Calculated properties

compound, space group, case, theory, remark, result
Rb2LiIrBr6, P-3m1, -1.2% biaxial strain in the (11-20) plane, DFT-r2SCAN, -, calculated VBM–CBM gap 1.94 eV
Ge3Si2, R-3m, biaxially strained by +4.5% in the (0001) plane, CAM-B3LYP, -, cell volume per atom 23.3 A^3/atom
Ta2W2S7Se, P3m1, -, r2SCAN+D3(BJ), -, density 7.515 g/cc; avg. NN distance rNN 2.445 Å; a-axis lattice constant 3.261 Å; length of lattice vector c 24.79 Å; average distance from the W site to its 6 nearest neighbors 2.449 Å
Al3InPAs3, Pmm2, at 4 GPa, r2SCAN+D3(BJ)-ATM, without LO-TO splitting, highest optical phonon frequency at Γ 444 1/cm